Formula  Case  Functional  Remark  Result
AlMe2(OiPr) adsorbed on amorphous HfO2 with 6.7 F per nm²  coverage 0.84 per nm², intact  RPBE-D3//r2SCAN+rVV10  not checked against measurements; one small patch, and a learned potential made the glass; counts from the monomer, though the vapour can be largely dimers; the surface is metastable, as it has a lower form  ΔE_ads (negative means binding) -2.31 eV
MoBr4/Mo3Si(110) (Si termination, N(CH3)2 precoverage 3.7 nm⁻²)  1.35 nm² surface supercell  r2SCAN+rVV10//rev-vdW-DF2  the same calculation in rev-vdW-DF2 missed its lab check on clean surfaces; the layer rearranges into a higher form than its reference, and a lower one may exist; the search may have missed a lower arrangement of the layer  binding energy to the surface (negative if bound) -2.19 eV
Mo(CO)6 adsorbed on a free monolayer of h-BN  coverage 0.74 per nm², intact  r2SCAN+rVV10  not checked against measurements  ΔE_ads (negative means binding) -0.38 eV
atomic I adsorbed on Al-terminated RuAl(100) precovered with 13.0 O per nm²  1.07 nm² cell  r2SCAN+rVV10//rev-vdW-DF2  the same calculation in rev-vdW-DF2 missed its lab check on clean surfaces; the surface itself rearranges; the layer rearranges into a lower form than its reference; the layer has a lower arrangement that the search missed; may include a further rebuilding of the surface  binding energy to the surface (negative if bound) -2.67 eV
Cu(iPr-amd) adsorbed on Al-terminated θ-CuAl2(001) precovered with 1.1 iPr-amd per nm²  1.83 nm² cell, iPr-amd: N,N'-diisopropylacetamidinate  optB88-vdW//rev-vdW-DF2  the same calculation in rev-vdW-DF2 missed its lab check on clean surfaces  binding energy to the surface (negative if bound) -4.67 eV; change in adsorbate binding energy from the clean surface (positive = weakened, negative = strengthened) -0.24 eV
SiH3Cl adsorbed on Co/Si-terminated CoSi(100) precovered with 4.3 PF3 per nm²  1.17 nm² cell  optB88-vdW//rev-vdW-DF2  the same calculation in rev-vdW-DF2 missed its lab check on clean surfaces; it may split as it lands  binding energy to the surface (negative if bound) -1.10 eV; change in adsorbate binding energy from the clean surface (positive = weakened, negative = strengthened) 0.40 eV
CO2 on Rh(100)  -  rev-vdW-DF2  this method missed its lab check  binding energy to the surface (negative if bound) -0.43 eV; formation energy referenced to gas-phase H2O, CH4 and H2 1.55 eV
SiH2Cl2 adsorbed on bare Si(111), with adatoms and rest atoms (2×2)  coverage 0.65 per nm², intact  RPBE-D3//r2SCAN+rVV10  the same calculation in r2SCAN+rVV10 missed its lab check; at best metastable, as a reacted form is lower in r2SCAN+rVV10  ΔE_ads (negative means binding) -0.36 eV
SiH2I2 adsorbed at a hydroxylated wurtzite ZnO(0001) surface bearing 5.6 OH in bridging sites per nm²  undissociated, 0.92 molecules/nm²  HSE06-D3//r2SCAN+rVV10  not checked against measurements; the slab has an unscreened polarization field; at best metastable, as a reacted form is lower in r2SCAN+rVV10; a bond of the surface opens  ΔE_ads (negative means binding) -2.06 eV
HNMe2 adsorbed on GaN(10-10), with one F on each top Ga and one H on each top N  undissociated, 1.01 molecules/nm²  HSE06-D3//r2SCAN+rVV10  not checked against measurements  ΔE_ads (negative means binding) -0.96 eV
nitrogen adatom on the bare monoclinic WO3 (001) facet  coverage of 0.92 nm⁻²  rev-vdW-DF2//r2SCAN+rVV10  not checked against measurements; at best metastable, as a reacted form is lower in r2SCAN+rVV10  ΔE_ads (negative means binding) -2.17 eV; adsorption energy referenced to half a gas-phase N2 molecule 2.99 eV
CO2 adsorbed on Ni-terminated δ-Ni2Si(100) (axes b < a < c) precovered with 5.7 CO per nm²  1.05 nm² cell  RPBE//rev-vdW-DF2  the same calculation in rev-vdW-DF2 missed its lab check on clean surfaces  binding energy to the surface (negative if bound) 0.16 eV